Computed values

| Formula | Space group | Case | Theory | Remark | Result |
|---|---|---|---|---|---|
| LaNi2Sn2 | I4/mmm | r2SCAN structure | r2SCAN + SOC | - | v_F (Fermi-surface average) 5.25 ×10⁵ m/s |
| Al3Sc | Pm-3m | L12 structure, in shear on (111) along [11-2], other stresses relaxed | r²SCAN | - | τ_true(γ = 21%) 7.26 GPa; τ_true(γ = 22.8%) 7.10 GPa; τ_true(γ = 24.5%) 6.54 GPa |
| NiAs-type nickel bismuthide | - | single-crystalline, (0001) top surface, in-plane current with I ⟂ [11-20], specularity parameter p = 0 at all surfaces | r2SCAN + a Boltzmann size-effect model | not checked against measurements; its bulk resistivity comes from a calculation that missed its lab check | film resistivity ρ at t = 5 nm, T = 295 K 20.0 micro-ohm cm; film resistivity ρ at t = 10 nm, T = 295 K 14.8 micro-ohm cm; film resistivity ρ at t = 20 nm, T = 295 K 12.0 micro-ohm cm |
| amorphous Al2O3 on SnO(001) | - | Sn atom (bonded to 4 O at 2.17 to 2.25 Å; 6.5 Å into the SnO from the interface) in a stack | HSE06 ΔSCF on HSE06+D3(BJ) geometries | atoms' shifts narrowly missed their lab check; one small model of the interface | Sn 3d core-electron binding energy shift (ΔCEBE), with the SnO interior average set to zero -0.02 eV |